Crystal	Symmetry	Theory	Volume-specific absorption cross-section σ_abs/V of a small sphere in H₂O (400–700 nm) [μm²/μm³]	Volume-specific absorption cross-section σ_abs/V of a small sphere in H₂O (700–1350 nm) [μm²/μm³]
BaCaLa₂Rh	P4/mmm	r2SCAN	26	7.5
CeNi₉Si₂	I4₁/amd	r2SCAN	15	3.1
LaIrSi2	R-3m	r2SCAN	17	8.3
SrAu₂InGa	I4̄m2	r2SCAN	28	4.5
Mg₈Pt₂Ge	C2/m	r2SCAN	16	4.5
Co₂Ni₂Rh	C2/m	r2SCAN	11	3.2
La₂Rh₃PdIn₂	P3m1	r2SCAN	18	6.0
Ca₃Ga₃Si	C2/m	r2SCAN	16	6.5
La6In2NF	Fm-3m	r2SCAN+rVV10	25	5.2
Mn₂Fe₄Ga₂C	P4/mmm	r2SCAN	17	5.4
Au₂SbP₂	C2/m	r2SCAN	12	3.0
RuPdAl₂	P4/mmm	r2SCAN	18	6.6